First-principles data

| Compound | Space group | System | Functional | Adsorption energy ΔE_H calculated with the BEEF-vdW functional [eV] | E_ads of CO (BEEF-vdW) [eV] | Difference in adsorption energies (H minus CO) at the BEEF-vdW level [eV] |
|---|---|---|---|---|---|---|
| MgPd2Al | I4/mmm | (114) surface, slab: large | BEEF-vdW, on RPBE's structures | -0.10 | -0.58 | 0.48 |
| trigonal Mg2PdAu5Zn2Al2(11-20) surface | P-3m1 | slab: large | BEEF-vdW, on RPBE's structures | 0.11 | -0.40 | 0.51 |